Compound  System  Theory  Remark  Result
amorphous HfO2 with 6.7 F per nm²  C atom (bonded to 3 H and Ga, and to Hf of the surface) of intact adsorbed GaMe3, coverage 0.84 per nm²  r2SCAN ΔSCF on r2SCAN+rVV10 geometries  its lab check passed, but had no case like this; one small patch, and a learned potential made the glass; the surface is metastable, as it has a lower form  BE(C 1s) relative to E_vac of the surface prior to adsorption (single-line experimental calibration) 289.37 eV
(0001) face of beta-Si3N4 bearing 6.0 OH and 6.0 NH species per square nanometre  C atom (bonded to H, O and 2 C) of intact adsorbed AlMe2(OiPr), coverage 0.67 per nm²  r2SCAN ΔSCF on r2SCAN+rVV10 geometries  its lab check passed, but had no case like this; the surface is metastable, as it has a lower form  BE(C 1s) relative to E_vac of the surface prior to adsorption (single-line experimental calibration) 291.71 eV
hydroxylated α-cristobalite SiO2(101) (single silanols, 4.9 OH/nm²)  C atom (in C12H14O3Y; bonded to H, O, 2 C and Y) of the adsorbed product of the step O-Y(MeCp)2* + O3 → O-Y(MeCp)(MeCpO3)* (earlier: Y(MeCp)3 binds at O-H and loses MeCp as MeCpH), coverage 0.61 per nm²  PBEsol ΔSCF on r2SCAN+rVV10 geometries  its lab check passed, but had no case like this; the product may have lower forms  BE(C 1s) relative to E_vac of the surface prior to adsorption (single-line experimental calibration) 291.59 eV
bare θ-TaN(0001), ending in Ta  C atom (in C6MoO6; bonded to O and Mo; one of 2 alike) of reacted Mo(CO)6 (split into C5MoO5 (on Ta) and CO (on Ta)), coverage 1.12 per nm²  r2SCAN ΔSCF on r2SCAN+rVV10 geometries  its lab check passed, but had no case like this; the surface is metastable, as it has a lower form; other products may be lower  C 1s BE (vs. E_F, one-point calibration to experiment) 285.63 eV
hydroxyl-terminated α-Al2O3(0001) at a bridging OH coverage of 15.3 nm⁻²  C atom (in a molecule with no bond to the surface; bonded to 2 O and C) of intact adsorbed EtCOOH, coverage 0.73 per nm²  HSE06 ΔSCF on r2SCAN+rVV10 geometries  less sure, as electrons probably drifted into a level that the hole pulls down  BE(C 1s) relative to E_vac of the surface prior to adsorption (single-line experimental calibration) 293.71 eV
bare Mo(110)  C atom (bonded to 3 H and C; one of 6 alike) of intact adsorbed W(NtBu)2(NMe2)2, coverage 0.65 per nm²  r2SCAN ΔSCF on r2SCAN+rVV10 geometries  its lab check passed, but had no case like this; partly dissociated, with a bond stretched by over 18%; at best metastable, as a reacted form is lower  C 1s BE (vs. E_F, one-point calibration to experiment) 284.44 eV
bare Cu(100)  C atom (in C2H5; bonded to 3 H and C) of the adsorbed product of the step ZnEt2 → ZnEt* + Et*, coverage 0.99 per nm²  RPBE ΔSCF on r2SCAN+rVV10 geometries  its lab check passed, but had no case like this; the product may have lower forms  C 1s BE (vs. E_F, one-point calibration to experiment) 284.27 eV
hydroxylated m-ZrO2(-111) slab with 4.5 bridge-bonded OH per nm² of surface  C atom (in C3H9NOZr; bonded to 3 H and N) of the adsorbed product of the step (O)2Zr(NEtMe)2* + H2O → (O)2Zr(NEtMe)(OH)* + HNEtMe (earlier: Zr(NEtMe)4 binds at O-H and loses NEtMe as HNEtMe, then the grafted group loses NEtMe as HNEtMe to another O-H), coverage 0.75 per nm²  HSE06 ΔSCF on r2SCAN+rVV10 geometries  its lab check passed, but had no case like this; the product may have lower forms  BE(C 1s) relative to E_vac of the surface prior to adsorption (single-line experimental calibration) 290.30 eV
hydroxylated anatase TiO2(001) surface (4.7 terminal OH/nm²)  C atom (bonded to 3 H and Al; one of 2 alike) of intact adsorbed AlMe2Cl, coverage 0.78 per nm²  PBEsol ΔSCF on r2SCAN+rVV10 geometries  its lab check passed, but had no case like this; the real surface's full reconstruction is left out; at best metastable, as a reacted form is lower  BE(C 1s) relative to E_vac of the surface prior to adsorption (single-line experimental calibration) 288.45 eV
bare Ru(0001)  C atom (in C14H18Ru; bonded to 3 C and Ru) of reacted Ru(EtCp)2 (rearranged), coverage 0.99 per nm²  r2SCAN ΔSCF on r2SCAN+rVV10 geometries  its lab check passed, but had no case like this; other products may be lower; a charge-transfer final state, so the main line may lie higher  C 1s BE (vs. E_F, one-point calibration to experiment) 284.67 eV
bare Si0.5Ge0.5(100), with buckled dimers (p(2×2))  C atom (bonded to 2 O, and to Ge of the surface) of intact adsorbed CO2, coverage 0.82 per nm²  PBEsol ΔSCF on r2SCAN+rVV10 geometries  one random arrangement of the alloy; less sure, as electrons probably drifted into a level that the hole pulls down  BE(C 1s) relative to E_vac of the surface prior to adsorption (single-line experimental calibration) 291.95 eV
bare Ge(100) in the p(2×2) buckled-dimer reconstruction  C atom (bonded to 3 F and C; one of 2 alike) of intact adsorbed hexafluoroacetylacetone (enol), coverage 0.78 per nm²  r2SCAN ΔSCF on r2SCAN+rVV10 geometries  its lab check passed, but had no case like this; less sure, as electrons probably drifted into a level that the hole pulls down  BE(C 1s) relative to E_vac of the surface prior to adsorption (single-line experimental calibration) 296.51 eV